| formula | space group | case | theory | remark | result |
|---|---|---|---|---|---|
| FrSnAs | P63mc | (10-10) surface, 3.7 Å film | HISS+SOC | - | calculated band gap 0.99 eV |
| DyAl3B4O12 | R32 | - | PBEsol+U | - | largest on-site spin moment 4.862 μ_B |
| CSi7 | C2/m | (100) slab, 11.2 Å thick layer | PET-OMat-S (machine-learned potential) | - | surface energy per unit area -0.45 J/m2 |
| Al3CuCoRh | Amm2 | (010) slab, 4.1 Å thick layer | PBEsol | - | density of states within about 0.2 eV of the Fermi energy 0.604 states/eV per atom |
| Bi5InLa2 | Cmmm | Ag_In, 1 of 4 replaced | HSE06 | doubtful | substitution energy E_sub 0.09 eV |
| Fe8Al7Pt | I4/mmm | close pair | HSE06 | - | density of states within about 0.4 eV of the Fermi energy 0.329 states/eV per atom; spin polarisation of the electronic states near the Fermi level -31.65 %; cell spin magnetic moment 39.72 μ_B; largest on-site spin moment 2.910 μ_B |
| AlZn4Pt2Si | P-6m2 | (11-20) slab, 10.4 Å thick layer | PBEsol | - | density of states within about 0.2 eV of the Fermi energy 0.270 states/eV per atom |
| In4Au3AgO8 | R-3m | - | HSE06 | - | enthalpy of formation -1.03 eV atom⁻¹ |
| Bi2Si3O9 | P63/m | Co substituting for Bi, 1 in 4 | PBE0 | doubtful | calculated largest E_g near the Fermi energy 3.291 eV |
| BiGdO3 | Cm | neutral Vac_Gd, 30-atom supercell, referenced to the pure elements | PBEsol | - | formation energy E_f 10.92 eV |
| Zn4Pd5Pt4 | - | slab cut parallel to the (110) plane, thickness t ≈ 14 Å (ordered-cell indices), Ir substitution at the outermost Pt sites | HISS | - | net magnetic moment μ 0.18 μB/atom |
| MoW2Ta | F-43m | (110) slab, 11.2 Å thick layer | rev-vdW-DF2 | - | density of states within about 0.2 eV of the Fermi energy 0.694 states/eV per atom |
| Ga4CaSr | F-43m | - | r²SCAN | doubtful | density of states within about 0.4 eV of the Fermi energy 0.501 states/eV per atom |
| VBa2Se3S | P21 | - | r²SCAN | - | enthalpy of formation -1.79 eV atom⁻¹ |
| AgIn4Bi | Pm | - | HSE06 | - | density of states within about 0.4 eV of the Fermi energy 0.364 states/eV per atom |
| PtLaMg | P31m | neutral C_i, 27-atom supercell, referenced to the pure elements | r²SCAN+SOC | doubtful: it includes the strain energy of another functional's geometry | formation energy E_f 1.12 eV |